Calculated properties

Formula  Case  Theory  Remark  Interstitial segregation energy from bulk Al<sub>3</sub>Sc at the lowest-energy segregation site (negative if exothermic) [eV]
interstitial O at the Σ3 (112)[1-10] symmetric tilt grain boundary in L12 Al3Sc  one solute atom per 1.64 nm²  r²SCAN  not checked against measurements  -1.22